Computed values

We ran r2SCAN with HSE06 band edges on Cl on O's site in MgCd7O8 [P3m1] (site 1b at 1/3 2/3 0.89) (remark: Its formation energy is below zero at every Fermi level, so either the crystal takes up this defect in bulk, or a competing phase that would limit it isn't listed) and found that its (0/+) defect level above the top of the valence band is 1.44 eV and its (0/+) defect level below the bottom of the conduction band is 0.02 eV.
When a Cl–Zr defect pair (Cl_O–Zr_Al) in sapphire (alumina) is calculated with r2SCAN meta-GGA, the (+/2+) defect level above the top of the valence band is 4.73 eV and the (0/+) defect level above the top of the valence band is 5.84 eV.
We ran r2SCAN with HSE06 band edges on a N substitutional on Se in tetragonal AgCu2PSe4 [#121] and found that its (-/0) defect level above the top of the valence band is 0.04 eV and its (-/0) defect level below the bottom of the conduction band is 1.21 eV.
We ran HSE06 hybrid DFT on Tb on Sr's site in SrGa2O4 [P21/c] (site 4e at 0.46 0.74 0.15) (remark: 4f levels left out) and found that its (0/+) defect level above the top of the valence band is 4.88 eV and its (0/+) defect level below the bottom of the conduction band is 0.05 eV.